DFT results

monoclinic HfO2 (#14), Sn–N defect pair (Sn_Hf–N_i), in its lowest form at each charge | HSE06 (remark: the supercell may bias an open shell's anisotropy; not checked against measurements) | ΔE^f (q = 0, hydrostatic, ΔV/V0 = -1.5%): 45 meV | ΔE^f (q = 0, hydrostatic, ΔV/V0 = +1.5%): -57 meV | E_form(ε_biax = -2%) − E_form(ε_biax = 0), (001) plane, q = 0: 322 meV | E_form(ε_biax = +2%) − E_form(ε_biax = 0), (001) plane, q = 0: -280 meV | ΔE^f (q = 0, σ ∥ [100], ε = -1%): -37 meV | ΔE^f (q = 0, σ ∥ [100], ε = +1%): 37 meV